DFT results

purple plague (AuAl2), point defect Li_{Al}, 1 in 32
functional: r²SCAN
remark: doubtful
substitutional energy: 0.2 eV

beta-Ge3N4 [P6_3/m, No. 176], point defect Ta_{Ge}, 1 in 12
functional: r2SCAN+D3(BJ)
substitutional energy: -0.3 eV

orthorhombic RuN2 [Pnnm, No. 58], point defect Li_{Ru}, 1 in 8
functional: HSE
remark: doubtful: it includes the strain energy of another functional's geometry
substitutional energy: -0.5 eV

tetragonal TiCuAl [I4mm, No. 107], point defect Zn_{Cu}, 1 in 9
functional: GGA-PBEsol
substitutional energy: 0.1 eV

cubic HfRhCuZn [F-43m, No. 216], point defect Ti_{Hf}, 1 in 8
functional: GGA-PBEsol
substitutional energy: 0.1 eV

orthorhombic In4GaP3Sb2 [F222, No. 22], point defect Se_{Sb}, 1 in 6
functional: r2SCAN+SOC
remark: doubtful: it includes the strain energy of another functional's geometry
substitutional energy: -0.4 eV

tetragonal Zr2Ir6B [P4/mmm, No. 123], point defect W_{Zr}, 1 in 8
functional: r2SCAN+SOC
remark: doubtful: it includes the strain energy of another functional's geometry
substitutional energy: 3.1 eV

AlH3 [Cmcm], Zn substituting for Al (site 1 of 2), 1 in 18
functional: DFT-LDA
remark: doubtful: it includes the strain energy of another functional's geometry
substitutional energy: 2.7 eV

tetragonal TiIrAl5 [P4/mmm, No. 123], point defect Ag_{Ir}, 1 in 4
functional: DFT-LDA
remark: doubtful: it includes the strain energy of another functional's geometry
substitutional energy: 2.8 eV

tetragonal NiCu8 [I4/mmm, No. 139], point defect Li_{Cu} (next to 10 Cu and 2 Ni), 1 in 24
functional: r²SCAN
substitutional energy: 0.0 eV

triclinic VNb4O12 [P1, No. 1], point defect Mo_{Nb} (site 2 of 4), 1 in 8
functional: GGA-PBEsol
substitutional energy: 3.0 eV

SrY2F8 [P4/mmm], Cl substituting for F, 1 in 24
functional: r2SCAN+rVV10
substitutional energy: 2.5 eV

Zr3GaN2 [P63/mmc], Al substituting for Ga, 1 in 6
functional: GGA-PBEsol
substitutional energy: 0.3 eV

rhombohedral HfTaC2 [R-3m, No. 166], Ta-site vanadium, 1 in 7
functional: DFT-LDA
remark: doubtful: it includes the strain energy of another functional's geometry
substitutional energy: 1.0 eV

tetragonal Ti3Ni4As4 [I-42m, No. 121], point defect Sn_{As} (site 2 of 2), 1 in 12
functional: HSE
remark: doubtful: it includes the strain energy of another functional's geometry
substitutional energy: 1.8 eV

YSc2N3 [P-3m1], Al substituting for Sc, 1 in 8
functional: vdW-DF
remark: doubtful: it includes the strain energy of another functional's geometry
substitutional energy: 2.7 eV

trigonal Ta5Al3C [P-31m, No. 162], point defect In_{Al}, 1 in 18
functional: SevenNet-l3i5 (machine-learned potential)
substitutional energy: 1.3 eV

monoclinic V5Mn6Ga [C2/m, No. 12], point defect Cr_{V} (site 2 of 3), 1 in 10
functional: r2SCAN+rVV10
remark: doubtful: it includes the strain energy of another functional's geometry
substitutional energy: 1.9 eV

rhombohedral LuTlS2 [R-3m, No. 166], point defect Cd_{Tl}, 1 in 7
functional: HSE
remark: doubtful: it includes the strain energy of another functional's geometry
substitutional energy: 1.3 eV

AgCd2GaS4 [Pmn21], Ti substituting for Ga, 1 in 4
functional: optB88-vdW
remark: doubtful: it includes the strain energy of another functional's geometry
substitutional energy: -1.0 eV

AlB2-type MgB2 [P6/mmm], Zn substituting for Mg, 1 in 24
functional: DFT-LDA
remark: doubtful: it includes the strain energy of another functional's geometry
substitutional energy: 1.1 eV

chalcopyrite CdGeP2, point defect Zn_{Ge}, 1 in 8
functional: DFT-LDA
remark: doubtful: it includes the strain energy of another functional's geometry
substitutional energy: 1.1 eV

TaMo3Ge4Si4 [Pm], As substituting for Si (next to 3 Ge, 3 Mo, 2 Si and 2 Ta), 1 in 8
functional: BLYP
remark: doubtful: it includes the strain energy of another functional's geometry
substitutional energy: 0.0 eV

rhombohedral Sn2BiTaO6 [R3, No. 146], point defect Sb_{Sn} (site 2 of 2), 1 in 8
functional: DFT-LDA
remark: doubtful: it includes the strain energy of another functional's geometry
substitutional energy: 1.6 eV